DFT results

Q: What does vdW-DF-C09 give for a neutral sulfur vacancy defect in ordered SnS0.5Se0.5 [R-3m] (32-atom supercell, elemental reference states) (remark: doubtful: it includes the strain energy of another functional's geometry)?
A: The formation energy is 2.6 eV.

Q: What does GGA-PBE give for a neutral P-on-Al antisite in wurtzite AlP [P63mc] (48-atom cell, P-rich) (remark: doubtful: it includes the strain energy of another functional's geometry)?
A: The formation energy is 1.6 eV.

Task: estimate the SCAN result for a neutral gallium vacancy defect (site 2 of 3) in In4Ga3As4Sb3 [P1] (28-atom supercell, elemental reference states) (remark: doubtful: it includes the strain energy of another functional's geometry).
Answer: formation energy 2.7 eV

Task: estimate the vdW-DF-cx result for a neutral bromine self-interstitial in RuIrBr6 [P-31m] (24-atom supercell, elemental reference states) (remark: doubtful: it includes the strain energy of another functional's geometry).
Answer: formation energy 1.0 eV

Task: estimate the GGA-PBE result for a neutral phosphorus vacancy defect (4-fold site) in orthorhombic tungsten diphosphide (in the phosphorus-rich limit, using a cell of 36 atoms).
Answer: formation energy 3.1 eV

Task: estimate the LDA result for a neutral indium vacancy defect in ordered InSb0.5As0.5 [P-4m2] (32-atom supercell, elemental reference states) (remark: doubtful: it includes the strain energy of another functional's geometry).
Answer: formation energy 2.5 eV

Task: estimate the r²SCAN result for a neutral hafnium self-interstitial in ordered Hf0.25Zr0.25Ti0.5Si2 [Cm] (24-atom supercell, elemental reference states) (remark: doubtful: a label or description may not fit the structure that was computed).
Answer: formation energy 4.2 eV

Task: estimate the PET-OMat-S (machine-learned potential) result for a neutral As vacancy (next to 2 Al and 2 In) in InGaAlAs3 [Cm] (36-atom cell, from the pure elements).
Answer: formation energy 2.5 eV

Q: What does optB88-vdW give for a neutral Se vacancy in WSSe [P-6m2] (24-atom cell, from the pure elements) (remark: doubtful: it includes the strain energy of another functional's geometry)?
A: The formation energy is 2.3 eV.

Q: What does optB88-vdW give for a neutral oxygen self-interstitial in silver oxide [P42/nnm] (biaxially strained by +1.5% in the (001) plane, supercell of 24 atoms, silver-rich)?
A: The formation energy is 1.4 eV.

Q: What does vdW-DF2 give for a neutral In vacancy (site 2 of 2) in Sc3In2AlN6 [P4mm] (48-atom cell, from the pure elements) (remark: doubtful: it includes the strain energy of another functional's geometry)?
A: The formation energy is 2.2 eV.

Q: What does revPBE give for neutral phosphorus on the gallium site (site 5 of 5) in Ga5AlP6 [P1] (24-atom supercell, elemental reference states) (remark: doubtful: it includes the strain energy of another functional's geometry)?
A: The formation energy is 2.6 eV.

Q: What does r²SCAN give for a neutral Pd vacancy (site 1 of 2) in Pd6ZnHg [P-6m2] (24-atom cell, from the pure elements) (remark: doubtful: it includes the strain energy of another functional's geometry)?
A: The formation energy is 0.5 eV.

Q: What does r²SCAN give for a neutral Ga vacancy (site 3 of 3) in Ga3Al3P5As [P3m1] (36-atom cell, from the pure elements) (remark: doubtful: it includes the strain energy of another functional's geometry)?
A: The formation energy is 4.8 eV.

Q: What does GGA-PBE give for a neutral Ga vacancy in AgGa2 [P4/mmm] (24-atom cell, Ga-rich)?
A: The formation energy is 0.6 eV.

Task: estimate the r²SCAN result for a neutral oxygen vacancy defect (site 2 of 8) in ordered Mg0.5Zn0.5O [Cm] (32-atom supercell, elemental reference states) (remark: doubtful: it includes the strain energy of another functional's geometry).
Answer: formation energy 5.9 eV

Task: estimate the PBE+D3 result for a neutral zinc vacancy defect (site 1 of 3) in Mg3Zn3Se5O [R3] (24-atom supercell, elemental reference states) (remark: doubtful: it includes the strain energy of another functional's geometry).
Answer: formation energy 3.1 eV

Q: What does GGA-PBEsol give for neutral phosphorus on the sulfur site (site 3 of 4) in KCrP2S7 [C2] (33-atom supercell, elemental reference states) (remark: doubtful: it includes the strain energy of another functional's geometry)?
A: The formation energy is 1.7 eV.

Task: estimate the GGA-PBE result for a neutral zirconium vacancy defect in ordered Zr0.25Ti0.75O2 [Cmmm] (48-atom supercell, elemental reference states) (remark: doubtful: it includes the strain energy of another functional's geometry).
Answer: formation energy 14.8 eV

Task: estimate the LDA result for a neutral oxygen vacancy defect (next to 1 Ge and 2 Sn) in ordered Sn0.5Si0.25Ge0.25O2 [Immm] (24-atom supercell, elemental reference states) (remark: doubtful: it includes the strain energy of another functional's geometry).
Answer: formation energy 4.2 eV

Q: What does GGA-PBE give for a neutral aluminum vacancy defect in ordered In0.5Al0.5P0.5As0.5 [R3m] (28-atom supercell, elemental reference states)?
A: The formation energy is 3.9 eV.

Task: estimate the GGA-PBEsol result for the neutral copper interstitial in Cd2HgZn3Te6 [P3m1] (36-atom supercell, elemental reference states) (remark: doubtful).
Answer: formation energy 1.7 eV

Q: What does GGA-PBEsol give for a neutral gold vacancy defect (2-fold site) in mixed-valence perovskite CsAuCl3 (30-atom supercell, elemental reference states)?
A: The formation energy is 1.0 eV.

Task: estimate the LDA result for a neutral sulfur self-interstitial in zinc-blende ZnS (in the zinc-rich limit, using a cell of 32 atoms) (remark: doubtful: it includes the strain energy of another functional's geometry).
Answer: formation energy 3.8 eV

Task: estimate the PBE+D3 result for a neutral zinc vacancy defect (site 4 of 4) in ordered ZnS0.75Se0.25 [P3m1] (32-atom supercell, elemental reference states) (remark: doubtful: it includes the strain energy of another functional's geometry).
Answer: formation energy 3.7 eV

Task: estimate the SCAN result for a neutral S vacancy (next to 3 Hf) in HfZrS4 [P-3m1] (24-atom cell, from the pure elements) (remark: doubtful: it includes the strain energy of another functional's geometry).
Answer: formation energy 4.3 eV

Q: What does GGA-PBEsol give for a neutral carbon vacancy defect (site 1 of 3) in 6H-silicon carbide [P63mc] (in the carbon-rich limit, using a cell of 48 atoms)?
A: The formation energy is 4.0 eV.

Task: estimate the SevenNet-0 (machine-learned potential) result for a neutral oxygen vacancy defect in rh-indium oxide (in the oxygen-rich limit, using a cell of 30 atoms).
Answer: formation energy 3.6 eV

Task: estimate the GGA-PBEsol result for neutral selenium on the sulfur site in PdSeS [P212121] (24-atom supercell, elemental reference states).
Answer: formation energy 0.1 eV

Q: What does PBE+D3(BJ) give for a neutral molybdenum vacancy defect (next to 6 S) in ordered MoS1.5Se0.5 [P3m1] (24-atom supercell, elemental reference states)?
A: The formation energy is 6.9 eV.

Q: What does GGA-PBEsol give for a neutral tin vacancy defect in Ba2TiSnO6 [Amm2] (40-atom supercell, elemental reference states)?
A: The formation energy is 10.6 eV.

Q: What does GGA-PBEsol give for a neutral Si vacancy (next to 1 Mo, 3 Nb, 5 Si and 1 W) in NbWMoSi6 [Fmm2] (27-atom cell, from the pure elements)?
A: The formation energy is 3.3 eV.